First-principles data

With r2SCANh, we obtain for Cu2Ba2O3 (P-1, #2) a computed band gap Eg of 3.06 eV.
With optPBE-vdW, we obtain for the (10-10) surface of Y2FeCo3 (P63/mmc) (4.4 Å film) an electronic density of states near the Fermi level (within about 0.2 eV) of 1.260 states/eV per atom, a spin polarisation near the Fermi level of -52.89 % and a highest spin moment of any atom of 2.444 Bohr magnetons.
Calculations on a neutral aluminum-on-yttrium antisite in AlY3O6 (R-3, #148) (40-atom cell) with DFT (r2SCAN) yield a computed width of the largest electronic gap close to EF of 4.886 eV and a computed HOMO-LUMO energy gap ΔEHL of 4.886 eV.
With MACE-MPA-0 (machine-learned potential), we obtain for Ga2Ni2Ca (I4/mmm, #139) a lowest zone-center optical phonon frequency (negative if imaginary) of 101.1 1/cm.
With HSEsol, we obtain for a selenium atom occupying a sulfur lattice site (site 3 of 5) in a sheet of Mo3S5Te (1 in 15) (remark: doubtful) an E_vac − E_VBM of 5.69 eV.
With SevenNet-l3i5 (machine-learned potential), we obtain for a manganese atom occupying a palladium lattice site (site 3 of 4) in Pd20Te7 (R-3, #148) (1 in 20) a ΔE_sub of 0.24 eV.
With hybrid DFT (HSE06), we obtain for the (100) surface of Au2Pd3Sn2 (C2/m) (9.0 Å film) (remark: doubtful: it includes the strain energy of another functional's geometry) a surface energy of 1.16 J m-2.
With DFT (r2SCAN), we obtain for the (001) face of AuLa2 (Pnma, #62) (4.7 Å film) an electronic density of states near the Fermi level (within about 0.2 eV) of 1.560 states/eV per atom.